Computed values

crystal & symmetry & case & method & result \\
\hline
Au$_{2}$O(SeO$_{3}$)$_{2}$ & Pba2, #32 & missing O atom, position 2a, x/a = 0, y/b = 0, z/c = 0.69 & r2SCAN+rVV10 with HSE06 band edges & (-1/0) defect level above the top of the valence band 2.29 eV; (-1/0) defect level below the bottom of the conduction band 0.71 eV \\
orthorhombic aluminum molybdate & - & F replacing O, on the 8d position, fractional coordinates 0.24, 0.18, 0.49 & HSE06 & (0/+1) defect level above the top of the valence band 3.59 eV; (0/+1) defect level below the bottom of the conduction band 1.69 eV \\